DFT results

We ran scalar-relativistic CCSD(T) on an isolated neutral B–C atom pair (lowest electronic state found, head-on collision, by centre-of-mass energy) (remark: not checked against measurements; less sure, as one determinant describes the pair poorly) and found that its minimum interatomic separation R_min in a collision at 30 eV is 0.737 Å.
We ran scalar-relativistic ωB97M-V on an isolated neutral Pd–Lu atom pair (lowest electronic state found, head-on collision, by centre-of-mass energy) (remark: not checked against measurements) and found that its minimum interatomic separation R_min in a collision at 1000 eV is 0.714 Å and its minimum interatomic separation R_min in a collision at 3000 eV is 0.527 Å.
We ran scalar-relativistic r2SCAN on an isolated neutral Ne–As atom pair (lowest electronic state found, head-on collision, by centre-of-mass energy) (remark: not checked against measurements) and found that its minimum interatomic separation R_min in a collision at 1 eV is 2.186 Å, its minimum interatomic separation R_min in a collision at 3 eV is 1.811 Å, its minimum interatomic separation R_min in a collision at 10 eV is 1.378 Å, its minimum interatomic separation R_min in a collision at 30 eV is 1.113 Å, its minimum interatomic separation R_min in a collision at 100 eV is 0.868 Å and its minimum interatomic separation R_min in a collision at 300 eV is 0.653 Å.
When an isolated neutral Ar–Zn atom pair (lowest electronic state found, head-on collision, by centre-of-mass energy) is calculated with scalar-relativistic r2SCAN (remark: not checked against measurements), the minimum interatomic separation R_min in a collision at 1000 eV is 0.507 Å and the minimum interatomic separation R_min in a collision at 3000 eV is 0.3369 Å.
When an isolated neutral Fe–Pt atom pair (lowest electronic state found, head-on collision, by centre-of-mass energy) is calculated with scalar-relativistic LDA (remark: not checked against measurements; lacks spin-orbit coupling, which matters here), the minimum interatomic separation R_min in a collision at 1 eV is 1.633 Å, the minimum interatomic separation R_min in a collision at 3 eV is 1.583 Å, the minimum interatomic separation R_min in a collision at 10 eV is 1.467 Å, the minimum interatomic separation R_min in a collision at 30 eV is 1.293 Å and the minimum interatomic separation R_min in a collision at 100 eV is 1.066 Å.
We ran scalar-relativistic CCSD(T) on an isolated neutral Ba–Bi atom pair (lowest electronic state found, head-on collision, by centre-of-mass energy) (remark: not checked against measurements; lacks spin-orbit coupling, which matters here) and found that its minimum interatomic separation R_min in a collision at 1 eV is 2.461 Å, its minimum interatomic separation R_min in a collision at 3 eV is 2.295 Å, its minimum interatomic separation R_min in a collision at 10 eV is 2.022 Å, its minimum interatomic separation R_min in a collision at 30 eV is 1.715 Å and its minimum interatomic separation R_min in a collision at 100 eV is 1.368 Å.
When an isolated neutral Na–Os atom pair (lowest electronic state found, head-on collision, by centre-of-mass energy) is calculated with scalar-relativistic ωB97M-V (remark: not checked against measurements; lacks spin-orbit coupling, which matters here), the minimum interatomic separation R_min in a collision at 1 eV is 1.982 Å, the minimum interatomic separation R_min in a collision at 3 eV is 1.810 Å, the minimum interatomic separation R_min in a collision at 10 eV is 1.534 Å, the minimum interatomic separation R_min in a collision at 30 eV is 1.268 Å and the minimum interatomic separation R_min in a collision at 100 eV is 0.994 Å.
We ran scalar-relativistic PBE0 on an isolated neutral Li–Xe atom pair (lowest electronic state found, head-on collision, by centre-of-mass energy) (remark: not checked against measurements) and found that its minimum interatomic separation R_min in a collision at 1000 eV is 0.3426 Å and its minimum interatomic separation R_min in a collision at 3000 eV is 0.2079 Å.
When an isolated pair of neutral Cr and Ag atoms (lowest electronic state found, head-on collision, by centre-of-mass energy) is calculated with scalar-relativistic Hartree-Fock (remark: not checked against measurements), the minimum interatomic separation R_min in a collision at 1 eV is 2.194 Å, the minimum interatomic separation R_min in a collision at 3 eV is 1.966 Å, the minimum interatomic separation R_min in a collision at 10 eV is 1.666 Å, the minimum interatomic separation R_min in a collision at 30 eV is 1.375 Å, the minimum interatomic separation R_min in a collision at 100 eV is 1.065 Å and the minimum interatomic separation R_min in a collision at 300 eV is 0.821 Å.
When an isolated neutral Ge–Zr atom pair (lowest electronic state found, head-on collision, by centre-of-mass energy) is calculated with scalar-relativistic r2SCAN (remark: not checked against measurements), the minimum interatomic separation R_min in a collision at 300 eV is 0.841 Å, the minimum interatomic separation R_min in a collision at 1000 eV is 0.615 Å and the minimum interatomic separation R_min in a collision at 3000 eV is 0.4354 Å.
When an isolated neutral Br–Au atom pair (lowest electronic state found, head-on collision, by centre-of-mass energy) is calculated with scalar-relativistic MP2 (remark: not checked against measurements), the minimum interatomic separation R_min in a collision at 1 eV is 1.841 Å, the minimum interatomic separation R_min in a collision at 3 eV is 1.767 Å, the minimum interatomic separation R_min in a collision at 10 eV is 1.619 Å, the minimum interatomic separation R_min in a collision at 30 eV is 1.422 Å, the minimum interatomic separation R_min in a collision at 100 eV is 1.171 Å and the minimum interatomic separation R_min in a collision at 300 eV is 0.942 Å.
We ran scalar-relativistic ωB97M-V on an isolated pair of neutral As and Pt atoms (lowest electronic state found, head-on collision, by centre-of-mass energy) (remark: not checked against measurements; lacks spin-orbit coupling, which matters here) and found that its minimum interatomic separation R_min in a collision at 1 eV is 1.751 Å, its minimum interatomic separation R_min in a collision at 3 eV is 1.692 Å, its minimum interatomic separation R_min in a collision at 10 eV is 1.564 Å, its minimum interatomic separation R_min in a collision at 30 eV is 1.385 Å and its minimum interatomic separation R_min in a collision at 100 eV is 1.149 Å.
We ran scalar-relativistic LDA on an isolated neutral Ti–Tl atom pair (lowest electronic state found, head-on collision, by centre-of-mass energy) (remark: not checked against measurements; lacks spin-orbit coupling, which matters here) and found that its minimum interatomic separation R_min in a collision at 1 eV is 2.022 Å, its minimum interatomic separation R_min in a collision at 3 eV is 1.906 Å, its minimum interatomic separation R_min in a collision at 10 eV is 1.688 Å, its minimum interatomic separation R_min in a collision at 30 eV is 1.431 Å and its minimum interatomic separation R_min in a collision at 100 eV is 1.136 Å.
When an isolated neutral Ge–Kr atom pair (lowest electronic state found, head-on collision, by centre-of-mass energy) is calculated with scalar-relativistic MP2 (remark: not checked against measurements), the minimum interatomic separation R_min in a collision at 1 eV is 2.275 Å, the minimum interatomic separation R_min in a collision at 3 eV is 2.001 Å, the minimum interatomic separation R_min in a collision at 10 eV is 1.682 Å, the minimum interatomic separation R_min in a collision at 30 eV is 1.393 Å, the minimum interatomic separation R_min in a collision at 100 eV is 1.081 Å and the minimum interatomic separation R_min in a collision at 300 eV is 0.827 Å.
When an isolated neutral Ga–Rh atom pair (lowest electronic state found, head-on collision, by centre-of-mass energy) is calculated with scalar-relativistic Hartree-Fock (remark: not checked against measurements), the minimum interatomic separation R_min in a collision at 3000 eV is 0.447 Å.
When an isolated neutral H–Rb atom pair (lowest electronic state found, head-on collision, by centre-of-mass energy) is calculated with scalar-relativistic MP2 (remark: not checked against measurements; less sure, as one determinant describes the pair poorly), the minimum interatomic separation R_min in a collision at 30 eV is 0.764 Å.
We ran scalar-relativistic r2SCAN on an isolated neutral Br–Tc atom pair (lowest electronic state found, head-on collision, by centre-of-mass energy) (remark: not checked against measurements) and found that its minimum interatomic separation R_min in a collision at 300 eV is 0.887 Å, its minimum interatomic separation R_min in a collision at 1000 eV is 0.636 Å and its minimum interatomic separation R_min in a collision at 3000 eV is 0.4586 Å.
We ran scalar-relativistic ωB97M-V on an isolated neutral Cd–Ba atom pair (lowest electronic state found, head-on collision, by centre-of-mass energy) (remark: not checked against measurements) and found that its minimum interatomic separation R_min in a collision at 1 eV is 2.875 Å, its minimum interatomic separation R_min in a collision at 3 eV is 2.395 Å, its minimum interatomic separation R_min in a collision at 10 eV is 1.935 Å, its minimum interatomic separation R_min in a collision at 30 eV is 1.589 Å, its minimum interatomic separation R_min in a collision at 100 eV is 1.257 Å and its minimum interatomic separation R_min in a collision at 300 eV is 0.997 Å.
When an isolated neutral P–Ru atom pair (lowest electronic state found, head-on collision, by centre-of-mass energy) is calculated with scalar-relativistic LDA (remark: not checked against measurements), the minimum interatomic separation R_min in a collision at 1 eV is 1.536 Å, the minimum interatomic separation R_min in a collision at 3 eV is 1.491 Å, the minimum interatomic separation R_min in a collision at 10 eV is 1.381 Å, the minimum interatomic separation R_min in a collision at 30 eV is 1.216 Å, the minimum interatomic separation R_min in a collision at 100 eV is 0.992 Å and the minimum interatomic separation R_min in a collision at 300 eV is 0.771 Å.
We ran scalar-relativistic r2SCAN on an isolated neutral Al–Ni atom pair (lowest electronic state found, head-on collision, by centre-of-mass energy) (remark: not checked against measurements) and found that its minimum interatomic separation R_min in a collision at 1 eV is 1.590 Å, its minimum interatomic separation R_min in a collision at 3 eV is 1.496 Å, its minimum interatomic separation R_min in a collision at 10 eV is 1.316 Å, its minimum interatomic separation R_min in a collision at 30 eV is 1.105 Å, its minimum interatomic separation R_min in a collision at 100 eV is 0.873 Å and its minimum interatomic separation R_min in a collision at 300 eV is 0.663 Å.
When an isolated pair of neutral Nb and Rh atoms (lowest electronic state found, head-on collision, by centre-of-mass energy) is calculated with scalar-relativistic LDA (remark: not checked against measurements), the minimum interatomic separation R_min in a collision at 1000 eV is 0.678 Å and the minimum interatomic separation R_min in a collision at 3000 eV is 0.4804 Å.
When an isolated neutral Na–Mo atom pair (lowest electronic state found, head-on collision, by centre-of-mass energy) is calculated with scalar-relativistic LDA (remark: not checked against measurements), the minimum interatomic separation R_min in a collision at 1 eV is 2.036 Å, the minimum interatomic separation R_min in a collision at 3 eV is 1.831 Å, the minimum interatomic separation R_min in a collision at 10 eV is 1.529 Å, the minimum interatomic separation R_min in a collision at 30 eV is 1.250 Å, the minimum interatomic separation R_min in a collision at 100 eV is 0.949 Å and the minimum interatomic separation R_min in a collision at 300 eV is 0.697 Å.
When an isolated neutral Mg–Sn atom pair (lowest electronic state found, head-on collision, by centre-of-mass energy) is calculated with scalar-relativistic Hartree-Fock (remark: not checked against measurements), the minimum interatomic separation R_min in a collision at 1 eV is 2.192 Å, the minimum interatomic separation R_min in a collision at 3 eV is 1.982 Å, the minimum interatomic separation R_min in a collision at 10 eV is 1.655 Å, the minimum interatomic separation R_min in a collision at 30 eV is 1.322 Å, the minimum interatomic separation R_min in a collision at 100 eV is 1.015 Å and the minimum interatomic separation R_min in a collision at 300 eV is 0.774 Å.
We ran scalar-relativistic PBE0 on an isolated neutral P–Rb atom pair (lowest electronic state found, head-on collision, by centre-of-mass energy) (remark: not checked against measurements) and found that its minimum interatomic separation R_min in a collision at 1000 eV is 0.520 Å and its minimum interatomic separation R_min in a collision at 3000 eV is 0.3427 Å.
When an isolated pair of neutral Mg and Te atoms (lowest electronic state found, head-on collision, by centre-of-mass energy) is calculated with scalar-relativistic Hartree-Fock (remark: not checked against measurements), the minimum interatomic separation R_min in a collision at 1000 eV is 0.532 Å.
When an isolated neutral Ar–Sb atom pair (lowest electronic state found, head-on collision, by centre-of-mass energy) is calculated with scalar-relativistic LDA (remark: not checked against measurements), the minimum interatomic separation R_min in a collision at 1 eV is 2.503 Å, the minimum interatomic separation R_min in a collision at 3 eV is 2.058 Å, the minimum interatomic separation R_min in a collision at 10 eV is 1.723 Å, the minimum interatomic separation R_min in a collision at 30 eV is 1.439 Å, the minimum interatomic separation R_min in a collision at 100 eV is 1.121 Å and the minimum interatomic separation R_min in a collision at 300 eV is 0.840 Å.
We ran scalar-relativistic r2SCAN on an isolated pair of neutral O and Ga atoms (lowest electronic state found, head-on collision, by centre-of-mass energy) (remark: not checked against measurements) and found that its minimum interatomic separation R_min in a collision at 1000 eV is 0.3937 Å and its minimum interatomic separation R_min in a collision at 3000 eV is 0.2505 Å.
We ran scalar-relativistic PBE0 on an isolated neutral Kr–Re atom pair (lowest electronic state found, head-on collision, by centre-of-mass energy) (remark: not checked against measurements) and found that its minimum interatomic separation R_min in a collision at 300 eV is 0.936 Å, its minimum interatomic separation R_min in a collision at 1000 eV is 0.689 Å and its minimum interatomic separation R_min in a collision at 3000 eV is 0.508 Å.
We ran scalar-relativistic LDA on an isolated neutral Ti–Y atom pair (lowest electronic state found, head-on collision, by centre-of-mass energy) (remark: not checked against measurements) and found that its minimum interatomic separation R_min in a collision at 1000 eV is 0.568 Å and its minimum interatomic separation R_min in a collision at 3000 eV is 0.3908 Å.
We ran scalar-relativistic ωB97M-V on an isolated neutral C–Zn atom pair (lowest electronic state found, head-on collision, by centre-of-mass energy) (remark: not checked against measurements) and found that its minimum interatomic separation R_min in a collision at 1000 eV is 0.3534 Å and its minimum interatomic separation R_min in a collision at 3000 eV is 0.2171 Å.
We ran scalar-relativistic Hartree-Fock on an isolated neutral Si–W atom pair (lowest electronic state found, head-on collision, by centre-of-mass energy) (remark: not checked against measurements; lacks spin-orbit coupling, which matters here) and found that its minimum interatomic separation R_min in a collision at 1 eV is 1.980 Å, its minimum interatomic separation R_min in a collision at 3 eV is 1.824 Å, its minimum interatomic separation R_min in a collision at 10 eV is 1.583 Å, its minimum interatomic separation R_min in a collision at 30 eV is 1.327 Å and its minimum interatomic separation R_min in a collision at 100 eV is 1.048 Å.
When an isolated neutral Ni–W atom pair (lowest electronic state found, head-on collision, by centre-of-mass energy) is calculated with scalar-relativistic PBE0 (remark: not checked against measurements), the minimum interatomic separation R_min in a collision at 300 eV is 0.851 Å, the minimum interatomic separation R_min in a collision at 1000 eV is 0.645 Å and the minimum interatomic separation R_min in a collision at 3000 eV is 0.4711 Å.